Simulation summary

- Al5 P3 Se3 (space group Pmm2, no. 25): DFT-r2SCAN (remark: signs depend on the cell's orientation) piezoelectric constant e15 0.08 C/m2, piezoelectric constant e24 0.20 C/m2, piezoelectric constant e31 0.03 C/m2, piezoelectric constant e32 0.11 C/m2, piezoelectric constant e33 0.01 C/m2
- O8 V3 Zn1 (space group Iba2, no. 45): r2SCAN+U and HSE06 (remark: signs depend on the cell's orientation) piezoelectric constant e15 0.10 C/m2, piezoelectric constant e24 -0.09 C/m2, piezoelectric constant e31 -0.07 C/m2, piezoelectric constant e32 -0.33 C/m2, piezoelectric constant e33 0.06 C/m2
- Ag1 B1 Ge1 O4 (space group I-4, no. 82): DFT-r2SCAN (remark: signs depend on the cell's orientation) piezoelectric constant e14 0.02 C/m2, piezoelectric constant e15 -0.15 C/m2, piezoelectric constant e31 0.20 C/m2, piezoelectric constant e36 -0.47 C/m2
- indium tellurate (space group P321, no. 150): DFT-r2SCAN (remark: signs depend on the cell's orientation) piezoelectric constant e11 0.16 C/m2, piezoelectric constant e14 -0.12 C/m2
- Mg3 Mo1 N4 (space group Pmn21, no. 31): DFT-r2SCAN (remark: signs depend on the cell's orientation) piezoelectric constant e15 0.17 C/m2, piezoelectric constant e24 0.27 C/m2, piezoelectric constant e31 0.51 C/m2, piezoelectric constant e32 0.44 C/m2, piezoelectric constant e33 -1.34 C/m2
- AgVP2Se6 (space group P1): r2SCAN+rVV10 and HSE06 (remark: signs depend on the cell's orientation) piezoelectric constant e11 -0.06 C/m2, piezoelectric constant e12 -0.05 C/m2, piezoelectric constant e13 -0.01 C/m2, piezoelectric constant e14 0.01 C/m2, piezoelectric constant e15 -0.02 C/m2, piezoelectric constant e16 -0.13 C/m2
- cesium tetrafluoroarsenite (space group P21, no. 4): DFT-r2SCAN (remark: signs depend on the cell's orientation) piezoelectric constant e34 0.03 C/m2, piezoelectric constant e36 -0.06 C/m2
- Bi2 S1 Se2 (space group R3m, no. 160): r2SCAN+rVV10 and r2SCAN (remark: signs depend on the cell's orientation) piezoelectric constant e15 -0.21 C/m2, piezoelectric constant e22 0.17 C/m2, piezoelectric constant e31 -0.12 C/m2, piezoelectric constant e33 -0.21 C/m2
- Na2CoGeO4 (space group Pc): r2SCAN+U and HSE06 (remark: signs depend on the cell's orientation) piezoelectric constant e31 -0.08 C/m2, piezoelectric constant e32 0.07 C/m2, piezoelectric constant e33 0.03 C/m2, piezoelectric constant e35 -0.27 C/m2
- In1 N4 P1 Zn2 (space group Pmn21, no. 31): DFT-r2SCAN (remark: signs depend on the cell's orientation) piezoelectric constant e15 -0.40 C/m2, piezoelectric constant e24 -0.46 C/m2, piezoelectric constant e31 -0.61 C/m2, piezoelectric constant e32 -0.53 C/m2, piezoelectric constant e33 0.93 C/m2
- ullmannite-type IrSbSe: DFT-r2SCAN (remark: signs depend on the cell's orientation) piezoelectric constant e14 -0.09 C/m2
- Ba1 Fe4 O7 Tm1 (space group P21, no. 4): r2SCAN+U and HSE06 (remark: signs depend on the cell's orientation) piezoelectric constant e34 -0.70 C/m2, piezoelectric constant e36 -0.43 C/m2
- Al2 Ga1 N3 (space group Cc, no. 9): DFT-r2SCAN (remark: signs depend on the cell's orientation) piezoelectric constant e11 0.38 C/m2, piezoelectric constant e12 -0.37 C/m2, piezoelectric constant e13 -0.01 C/m2, piezoelectric constant e15 0.26 C/m2, piezoelectric constant e24 0.28 C/m2, piezoelectric constant e26 -0.37 C/m2
- Ga1 O1 P1 S3 (space group P1, no. 1): DFT-r2SCAN (remark: signs depend on the cell's orientation) piezoelectric constant e31 0.14 C/m2, piezoelectric constant e32 -0.16 C/m2, piezoelectric constant e33 -0.03 C/m2, piezoelectric constant e34 0.00 C/m2, piezoelectric constant e35 0.03 C/m2, piezoelectric constant e36 0.17 C/m2
- Ge1 O12 S3 Zn1 (space group R3c, no. 161): DFT-r2SCAN (remark: signs depend on the cell's orientation) piezoelectric constant e15 -0.14 C/m2, piezoelectric constant e22 0.14 C/m2, piezoelectric constant e31 0.01 C/m2, piezoelectric constant e33 0.06 C/m2
- Cd3 Mg1 Se4 (space group P-43m, no. 215): r2SCAN+rVV10 and r2SCAN (remark: signs depend on the cell's orientation) piezoelectric constant e14 0.23 C/m2
- ZnHfN2 (space group P3m1): DFT-r2SCAN (remark: signs depend on the cell's orientation) piezoelectric constant e15 1.10 C/m2, piezoelectric constant e22 -2.04 C/m2, piezoelectric constant e31 0.04 C/m2, piezoelectric constant e33 -0.48 C/m2
- Nb3 Sb2 Te5 (space group I-43m, no. 217): DFT-r2SCAN (remark: signs depend on the cell's orientation) piezoelectric constant e14 -0.05 C/m2
- LaCuFeO4(O2) (space group P1): r2SCAN+U and HSE06 (remark: signs depend on the cell's orientation) piezoelectric constant e11 0.38 C/m2, piezoelectric constant e12 -0.05 C/m2, piezoelectric constant e13 -0.10 C/m2, piezoelectric constant e14 -0.06 C/m2, piezoelectric constant e15 -0.25 C/m2, piezoelectric constant e16 -0.18 C/m2
- Ag3IrF7 (space group Cm): PBEsol+U (remark: signs depend on the cell's orientation) piezoelectric constant e11 0.06 C/m2, piezoelectric constant e12 0.31 C/m2, piezoelectric constant e13 0.31 C/m2, piezoelectric constant e15 -0.21 C/m2, piezoelectric constant e24 0.23 C/m2, piezoelectric constant e26 0.08 C/m2
- LiH2AsO4 (space group Pna21): DFT-r2SCAN (remark: signs depend on the cell's orientation) piezoelectric constant e15 -0.22 C/m2, piezoelectric constant e24 0.03 C/m2, piezoelectric constant e31 -0.23 C/m2, piezoelectric constant e32 0.05 C/m2, piezoelectric constant e33 -0.47 C/m2
- Cu4Ga3AlSe8 (space group P1): DFT-r2SCAN (remark: signs depend on the cell's orientation) piezoelectric constant e21 -0.01 C/m2, piezoelectric constant e22 0.01 C/m2, piezoelectric constant e23 0.00 C/m2, piezoelectric constant e24 0.01 C/m2, piezoelectric constant e25 0.02 C/m2, piezoelectric constant e26 0.01 C/m2
- CdIn2Se4 (space group P-42m): r2SCAN+rVV10 and r2SCAN (remark: signs depend on the cell's orientation) piezoelectric constant e14 0.26 C/m2, piezoelectric constant e36 0.28 C/m2
- AgCuIn2Sn2S8 (space group Imm2): DFT-r2SCAN (remark: signs depend on the cell's orientation) piezoelectric constant e15 0.10 C/m2, piezoelectric constant e24 -0.17 C/m2, piezoelectric constant e31 0.10 C/m2, piezoelectric constant e32 -0.12 C/m2, piezoelectric constant e33 -0.02 C/m2